Within r²SCAN, the (0001) surface of hexagonal K₂Nb₃S₆ (P6₃/mcm, hexagonal) is found to have an electron work function of 1.2 eV. triclinic Cl₃₁CuRe₈Se₈Te₈ (P1, triclinic) was studied in HSE06+D3, where its computed energy gap equals 2.5 eV. Ta2Ru2SnTe (I-42d) was studied in r²SCAN, where its r2SCAN high-frequency relative permittivity equals 18.29. Within r²SCAN, trigonal Au₃N₉Ti₁₀ (P3̄m1, trigonal) is found to have a magnetic moment per atom of 0.0 μ_B/atom. Within r²SCAN, Nb2GeC MAX phase (P63/mmc) is found to have a mean atomic volume of 14 A^3/atom. monoclinic Ba₂C₅N₁₀Y₂ (C2/m, monoclinic) was studied in GGA-PBEsol, where its magnetic moment per atom equals 0.0 μ_B/atom. monoclinic C₉GeInMg₄Mo₆Ta₆ (Cm, monoclinic) was studied in r²SCAN, where its mean atomic volume equals 14 A^3/atom. monoclinic As₃Cs₆In (P2₁/m, monoclinic) was studied in r2SCAN+rVV10, where its magnetic moment per atom equals 0.0 μ_B/atom. Within r2SCAN+rVV10, Nb4InBi (I4mm) is found to have a G-modulus of 32.6 GPa and an E of 88.7 GPa. Ru3Ir (R-3m) was studied in r²SCAN, where its enthalpy of formation equals 0.0 eV/atom. orthorhombic Ag₂NbRbS₄ (I222, orthorhombic) was studied in r²SCAN, where its enthalpy of formation equals -0.8 eV/atom. Within r²SCAN, orthorhombic N₄WZn₃ (Pbca, orthorhombic) is found to have a magnetic moment per atom of 0.0 μ_B/atom. Within r²SCAN, the (001) surface of triclinic Mo₃Na₂Se₄ (P1̄, triclinic) is found to have a γ_surf of 0.4 J m⁻². S at the As position in hexagonal Al₇As₉Ga₂ (P6₃cm, hexagonal) was studied in the study of a defect in HSE06 (with r2SCAN+rVV10's lattice and size correction), where its sulfur donor binding energy below the conduction band edge with the HSE06 hybrid functional equals 0.21 eV, its HSE06 defect acceptor level above the VBM equals 2.00 eV and its HSE06 depth of the defect's deepest level from the nearer band edge equals 0.21 eV. Within r²SCAN, C in an interstitial position in tetragonal As₂LuNi₄ (P4₂/mnm, tetragonal) is found to have a single-atom carbon binding energy in the host of -2.19 eV, a partial atomic volume of a single added C atom of 12.7 Å³ and a net cell magnetic moment change ΔM for one added C atom of 0.00 μB. La2TiTa3N8 (Cm) was studied in GGA-PBEsol, where its mean atomic volume equals 12 A^3/atom. Within r²SCAN, monoclinic AuPd₃S₄ (P2/m, monoclinic) is found to have a bulk modulus B of 103 GPa. Within r2SCAN+rVV10, orthorhombic In₂Mg₅ (Ibam, orthorhombic) is found to have an enthalpy of formation of -0.1 eV/atom. orthorhombic BiOTi₂ (Immm, orthorhombic) was studied in r²SCAN, where its crystallographic density Dx equals 7.23 g/cm³, its decomposition energy ΔEd (compound minus competing phases) equals 161 meV per atom, its cohesive energy equals 4.98 eV/atom and its density of states at the Fermi level equals 0.53 per eV per atom. Within r2SCAN+rVV10, trigonal AlAsBe₃Te₃ (P3m1, trigonal) is found to have an enthalpy of formation of -0.5 eV/atom. Within r²SCAN, rhombohedral Mn₁₁Pt₂₉ (R3̄m, rhombohedral) is found to have a maximum local magnetic moment of 4.13 μB, a saturation magnetic polarisation Js of 0.64 T, a magnitude of the spin polarization at the Fermi level of 11 % and a FM stabilisation energy against the most favourable competing order of -62 meV per magnetic atom. Within r2SCAN+rVV10, La29As24Te4Se3 (I4/mmm) is found to have a crystallographic density Dx of 6.13 g/cm³, a decomposition energy ΔEd (compound minus competing phases) of 51 meV per atom, a cohesive energy of 5.41 eV/atom and a density of states at the Fermi level of 0.19 per eV per atom. Within r2SCAN+rVV10, Ru2Si2O9 (Cm) is found to have a magnetic moment per atom of 0.0 μ_B/atom. The (001) surface of monoclinic As₂MoNbS₄ (P2₁/c, monoclinic) was studied in r²SCAN, where its electron work function equals 6.2 eV. triclinic Cd₇InP₁₆ (P1, triclinic) was studied in r2SCANh, where its enthalpy of formation equals -0.2 eV/atom. Within r²SCAN, the (110) surface of tetragonal ordered Hg₀.₅Zn₀.₅GeP₂ (I4̄2m, tetragonal) is found to have a γ_surf of 0.7 J m⁻². Mn2IrAu (P4/nmm) was studied in r²SCAN, where its G-modulus equals 70 GPa and its E equals 182 GPa. Within r²SCAN, Sr4Ta2S9 (P321) is found to have a mean atomic volume of 25 A^3/atom. Within r2SCAN+U, rhombohedral CaFeHfO₂₄P₆Sb₂ (R3, rhombohedral) (remark: the magnetic order is undecided) is found to have a magnetic moment per atom of 0.1 μ_B/atom. Y2Ge5 (Immm) was studied in r²SCAN, where its bulk modulus B equals 80 GPa. Within r²SCAN, the (130) surface of monoclinic Ag₄CuIn₄Li₅O₂₀Sc₆ (C2/m, monoclinic) is found to have a valence band maximum below the vacuum level of 5.0 eV. Within r²SCAN, orthorhombic CsGa₂Sn₂Zr₄ (Cmmm, orthorhombic) is found to have a crystallographic density Dx of 6.33 g/cm³, a cohesive energy of 4.49 eV/atom and a density of states at the Fermi level of 0.582 per eV per atom.